Formula; Symmetry; Method; E_f [eV atom⁻¹]; measured
monoclinic HfSbSiSe6; C2/m; HSE06+D3; -0.7; -
trigonal ZnSnO; P3m1; r2SCAN+rVV10; -1.0; -
orthorhombic Ag4ZnS3; Pca2_1; r2SCAN+rVV10; -0.3; -
orthorhombic Sm4EuNi3C; Cmcm; r²SCAN; -0.3; -
tetragonal Sr2N3H; I4_1md; r²SCAN; -0.7; -
B6P; Cmce; r2SCAN+rVV10; -0.3; "B6P (R-3m): formation enthalpy = -0.19204 eV/atom (298 K, from white phosphorus; uncertainty up to 25 kcal/mol; assumed Debye temperature used, vapour equilibrium)"
triclinic CuGa2Si2N5; P1; r²SCAN; -0.8; -
monoclinic MnScVO5; C2/c; r2SCAN+U; -2.8; -